{"formula": "aqueous Al(OH)2(H2O)-NHAl(OH)2(H2O) + HBr reaction (Al–N cleavage, AlN cluster model)", "case": "3 additional explicit water molecules, 1 M preassociated etchant, incoming ligand binds to the metal first", "xc": "ωB97M-V/SMD//B3LYP-D4", "remark": "this method missed its lab check; the metal has fewer neighbors than in many solids, so may react far more easily than its film; the metal may hold too few waters; ωB97M-V's barriers on metals are below measured ones; forms with a further bridge, which can be much lower, were left out", "ΔE‡_elec(gas) contribution to ΔG‡ (25 °C) [kJ/mol]": 71.3, "contribution of implicit solvation to the free energy of activation at 25 °C [kJ/mol]": 7.3, "ΔZPE‡ at 25 °C [kJ/mol]": -1.9, "ΔH_therm contribution to ΔG‡(25 °C) [kJ/mol]": -1.4, "entropic contribution (−TΔS‡) to the Gibbs free energy of activation at 25 °C [kJ/mol]": 2.8}
{"formula": "the reactant complex of the gas-phase protolysis TaBr3F2 + HF → TaBr2F3 + HBr", "case": "singlet", "xc": "ωB97X-D3(BJ)", "entropy difference ΔS vs. free reactants (298 K, 1 bar) [J/(mol K)]": -120.8, "overall charge on the first reactant's atoms by Hirshfeld (stockholder) partitioning [e]": -0.13}
{"formula": "the aqueous reaction CH3C(O)OOH + Ge(GeH3)(OGeH3)3 → CH3COOH + Ge(OGeH3)4", "case": "undissociated molecules at 1 mol/L in pure water, no explicit solvent", "xc": "ωB97M-V/SMD//B3LYP-D4", "remark": "checked against only a few measurements", "Gibbs free energy of reaction at 25 °C [kJ/mol]": -371.0, "electronic energy change of the reaction [kJ/mol]": -374.8}
{"formula": "(101)-oriented alpha-cristobalite SiO2 with 4.9 Q3 Si-OH surface sites per nm²", "case": "band of the O-H stretch of weakly hydrogen-bonded OH bonded to Si (one mode per cell) at the reacting site before the step O-MoOCl3* + H2S → O-MoOCl2(SH)* + HCl (earlier: MoOCl4 binds at O-H and loses Cl as HCl), cell area 1.6 nm²", "xc": "PBEsol", "remark": "not checked against measurements; rough, from few k-points", "IR intensity per cell summed over both in-plane directions [km/mol]": 5.8}
{"formula": "F-decorated V_O near the interface of SiO2 on the polar faces of 4H-polytype SiC", "case": "0.7 Å into the amorphous SiO2 from interface 2, the C face (000-1) of 4H-SiC against SiO2", "xc": "HISS", "remark": "one site in one model; shallow levels aren't counted; its depth differs with its charge", "most stable defect charge state at the valence-band edge of 4H-SiC [e]": 0.00, "stable charge q for a Fermi energy at the 4H-SiC conduction-band edge [e]": -1}
{"formula": "gas-phase ligand exchange between SiH2F2 and BH3 to form SiH3F and BH2F", "xc": "ωB97M-V//ωB97X-D3(BJ)", "κ_Eckart (highest TS, 100 °C)": 1, "κ_Eckart (highest TS, 200 °C)": 1, "κ_Eckart (highest TS, 300 °C)": 1, "κ_Eckart (highest TS, 400 °C)": 1}
{"formula": "monoclinic hafnium(IV) oxide", "sg": "P2_1/c", "case": "substitutional Sc on the Hf site paired with substitutional W on the Hf site, charge -1, spin 1, about C1 symmetry, nucleus: Sc with 7 O at 2.07 to 2.35 Å, part of the defect, 3.25 Å from the atom with the most spin", "xc": "r2SCAN on HSE06 geometries", "remark": "not checked against measurements", "eQV_zz/h at the ⁴⁵Sc nucleus [MHz]": -9.88}
{"formula": "amorphous In-Ga-Zn oxide (In:Ga:Zn = 5:1:3)", "case": "In atom (neighbours O at 2.07, 2.10, 2.12, 2.15 and 2.29 Å; nearest metal In at 3.21 Å; 3.31 Å from the defect) at an O vacancy with one H 2.4 Å away (charge 0; as H on metal; the missing O was bonded to 2 In, 1 Ga and 1 Zn; the metals nearest to the vacant site are In at 2.0 Å, In at 2.0 Å, In at 2.6 Å, In at 3.3 Å and Ga at 3.5 Å)", "xc": "HSE06 on r2SCAN geometries", "remark": "a learned potential made the glass; the structure isn't a minimum in HSE06; it may ionize in a larger cell; this form is never the stable one in HSE06", "s-orbital spin population in the atom's PAW sphere [electrons]": 0.006, "atomic p spin population (PAW sphere) [electrons]": 0.001, "l = 2 spin population in the atom's PAW augmentation sphere [electrons]": 0.000}
{"formula": "rutile TiO2", "sg": "P42/mnm", "case": "Os on Ti's site, charge +1, spin 3/2, about D2h symmetry, nucleus: Ti with 6 O at 1.89 to 2.01 Å, 3.02 Å from the atom with the most spin, mean of 2 alike", "xc": "r2SCAN on HSE06 geometries", "remark": "not checked against measurements", "CQ(⁴⁷Ti) [MHz]": -15.3}
{"formula": "bulk SrF2", "sg": "Fm-3m", "case": "etch reaction SrF2(s) + 2 pyridine(g) → SrF2(py)2(g) (py = pyridine)", "xc": "RPBE//r2SCAN+rVV10", "remark": "only r2SCAN+rVV10 has a lab check's verdict", "ΔE_overall per atom removed [eV]": 1.94}
{"formula": "(2×1)-reconstructed Ge(001) with one substitutional Ga opposite the first atom in the same dimer and H coverage outside the active site", "case": "reaction Cl* + H* → HCl(g) (recombinative desorption) at neighbouring atoms of two dimers in one row (Ge-Cl and Ge-H), no H on Ga, 2.56 nm² surface cell", "xc": "RPBE//r2SCAN+rVV10", "remark": "r2SCAN+rVV10 missed its lab check on barriers; no saddle was found", "barrier height [eV]": 1.48}
{"formula": "product complex of the gas-phase protolysis Hf(N(CH3)2)3Cp + HCOOH → Hf(N(CH3)2)2(HCOO)Cp + HN(CH3)2", "case": "singlet state", "xc": "PBE0-D3(BJ)//ωB97X-D3(BJ)", "remark": "not checked against measurements", "H − H(separated reactants) at 298 K [kJ/mol]": -137.1}
{"formula": "the reaction CH3* → CH2* + H* on Al-terminated Al3Ti(110) precovered with 12.1 C per nm²", "case": "1.4 nm² cell", "xc": "r2SCAN+rVV10//rev-vdW-DF2", "remark": "the same calculation in rev-vdW-DF2 missed its lab check on clean surfaces' barriers; the layer has a lower arrangement that the search missed; the surface itself rearranges; counts from the reactant's rearranged layer; the search may have missed a lower arrangement of the layer; may include a further rebuilding of the surface", "coverage-induced shift of the transition-state energy from its clean-surface value, both relative to the gas phase [eV]": -0.60}
{"formula": "monoclinic gallium sesquioxide", "case": "substitutional K on the Ga site, charge +1, spin 3/2, on the Ga site with 4 O at a mean 1.84 Å, about C1 symmetry, nucleus: O with 2 Ga at 1.98 to 1.99 Å and 1 K at 2.22 Å, with the most spin", "xc": "HSE06", "remark": "a lower, rearranged state exists", "¹⁷O HFC principal value Aii (lowest in magnitude) [MHz]": 26.8, "¹⁷O HFC principal value Aii (second largest in magnitude) [MHz]": 27.3, "largest-magnitude principal value of the ¹⁷O hyperfine tensor [MHz]": -104, "A_iso^core(¹⁷O) [MHz]": 37.6}
{"formula": "hexagonal La2O3", "sg": "P-3m1", "case": "N on O's site next to N on O's site, charge +2, spin 1, on the O site with 6 La at a mean 2.73 Å and the O site with 4 La at a mean 2.39 Å, about Cs symmetry", "xc": "PBEsol on HSE06 geometries", "sum of La atomic spin populations [electrons]": 0.31, "sum of N atomic spin populations [electrons]": 1.53, "sum of O atomic spin populations [electrons]": 0.17}
{"formula": "gas-phase ligand exchange between RuH(O)F3 and AlH3 to form RuH2(O)F2 and AlH2F", "xc": "ωB97X-D3(BJ)", "remark": "a species has a lower, rearranged form", "Ru–F bond distance (reacting bond, first reactant) [Å]": 1.85, "Ru-F Mayer BO (reacting bond, reactant 1)": 0.79, "Ru Hirshfeld charge (first reactant) [e]": 0.88}
{"formula": "Pt2Al3 intermetallic", "sg": "P-3m1", "case": "isolated [0001] nanowire with a diameter of 0.81 nm, made, periodic Al10Pt7 cell of 17 atoms, current parallel to the wire, at 300 K", "xc": "PBEsol + non-self-consistent spin-orbit coupling on rescaled r2SCAN geometries", "remark": "not checked against measurements", "Sharvin conductance [G₀]": 3.38, "G_ballistic/A [×10¹⁵ S/m²]": 0.504, "ballistic conductance per unit area relative to bulk": 1.65, "conductivity ratio σ/σ_bulk assuming equal, constant relaxation times": 0.817}
{"formula": "transition state of the gas-phase ligand exchange Ru(CH2CHCH2)2(cod) + AlCl3 → Ru(CH2CHCH2)(cod)Cl + Al(CH2CHCH2)Cl2", "case": "singlet path, step 1 of 2; cod: 1,5-cyclooctadiene", "xc": "ωB97X-D3(BJ)", "r_Al–C (bond formed during the reaction) [Å]": 2.05, "MBO(Al–C) for the bond formed during the reaction": 0.80}
{"formula": "S penetration into Nb(110)", "case": "sulfur at 1.6 atoms per nm², moving from its lowest energy minimum at depths up to 2.15 Å to its lowest at depths of 2.15 to 4.3 Å", "xc": "rev-vdW-DF2", "remark": "not checked against measurements; a host atom moved far off its site", "energy barrier for the entire pathway, neglecting zero-point vibrational energy [eV]": 1.90, "ΔE_ZPE (transition state minus initial state) [eV]": -0.01, "attempt frequency ν0 (T = 300 °C) [s⁻¹]": 4.7e+12}
{"formula": "amorphous phase of In-Ga-Zn-O with 3:1:2 cation stoichiometry", "case": "O atom (bonded to 1 In and 2 Ga; 3.28 Å from the defect) at an O vacancy holding one H (charge -1; as H on metal; the missing O was bonded to 1 In and 2 Zn; nearest metals Zn at 1.8 Å, Zn at 2.0 Å, In at 2.1 Å, In at 3.3 Å and Ga at 3.4 Å)", "xc": "LAK on r2SCAN geometries", "remark": "such values missed their lab check; a learned potential made the glass; it may ionize in a larger cell; metals trap two of the electrons, and in HSE06 such forms are almost never as stable as charge +1", "¹⁷O quadrupolar coupling constant C_Q [MHz]": 4.83}
{"formula": "Nb2N", "sg": "P-31m", "case": "interstitial O, under 1 bar each of H2O and H2, if no compound forms", "xc": "r²SCAN", "remark": "not checked against measurements; beyond the dilute limit, so only a formal value", "base-10 logarithm of the solid solubility of oxygen at 100 °C in atoms per matrix atom": 2.5, "base-10 logarithm of the solid solubility of oxygen at 400 °C in atoms per matrix atom": 0.2, "base-10 logarithm of the solid solubility of oxygen at 800 °C in atoms per matrix atom": -0.7}
{"formula": "cubic zinc monosulfide", "case": "interstitial H", "xc": "r2SCAN with HSE06 band edges", "zero-phonon line for hole capture in charge state -1 [eV]": 1.72, "E_rel (h⁺ capture at q = -1) [eV]": 0.73, "⟨ħω⟩ (h⁺ capture, initial q = -1) [meV]": 20, "lower bound on the Huang–Rhys factor S for hole capture in charge state -1": 35.6, "classical nonradiative hole-trapping barrier (defect charge -1 before capture) [eV]": 0.34, "luminescence band width at 300 K for capture of a hole by the defect with charge -1 [eV]": 0.47}
{"formula": "ScF3(100) at its fivefold site", "case": "ligand transfer F* + SOCl2 → Cl* + SOFCl, which hands Cl to a top Sc atom (originally bonded to 5 F), 1.62 nm² cell", "xc": "transition-state theory on rev-vdW-DF2//r2SCAN+rVV10", "remark": "r2SCAN+rVV10 missed its lab check on barriers; a lower path may exist; the products lie above the transition state", "log10 of the reaction rate per free site (s⁻¹) from the gas at 1 Torr and 150 °C": 1.4, "log10 of the reaction rate per free site (s⁻¹) from the gas at 1 Torr and 250 °C": 1.2, "log10 of the reaction rate per free site (s⁻¹) from the gas at 1 Torr and 350 °C": 1.0, "log10 of the first-order rate constant in s⁻¹ for reaction of the adsorbed reactant at 150 °C": 2.8, "log10 of the first-order rate constant in s⁻¹ for reaction of the adsorbed reactant at 250 °C": 4.7, "log10 of the first-order rate constant in s⁻¹ for reaction of the adsorbed reactant at 350 °C": 5.9}
{"formula": "β-Si3N4(0001) with 6.0 NH2 and 6.0 NH per nm²", "case": "etch step (*N)2(*NH)Si(OH) + H2O(g) + NH3(g) → (*N)(*NH)Si(OH)2 + *NH + NH3(g) (H2O breaking the Si-N back bond (to *N), with NH3 as the proton's relay), 1.50 nm² cell", "xc": "r2SCAN+rVV10", "remark": "this method missed its lab check on barriers", "forward barrier from the adsorbed state [eV]": 2.28, "barrier height relative to the separated reactants [eV]": 1.32, "reverse barrier height measured from the adsorbed product state [eV]": 0.74, "overall barrier height (greatest energy of any state above any preceding one, desorption steps included) [eV]": 2.28}